DFT results

formula	symmetry	system	theory	remark	principal ²⁷Al hyperfine value (smallest in size) [MHz]	principal ²⁷Al hyperfine value (middle in size) [MHz]	principal ²⁷Al hyperfine value (largest in size) [MHz]
alpha-Al2O3	R-3c	interstitial Al, charge 0, spin 1/2, about C3 symmetry, nucleus: Al with 3 O at 1.81 Å, part of the defect and with the most spin	HSE06 hybrid DFT	the state is in doubt; the isotropic part lacks core polarization	678	678	787
wurtzite AlN	P63mc	B on Al's site next to a vacancy of Al, charge -2, spin 1/2, about C1 symmetry, nucleus: Al with 4 N at 1.88 to 1.90 Å, 4.65 Å from the atom with the most spin	HSE06 hybrid DFT	the isotropic part lacks core polarization	3.35	3.37	5.67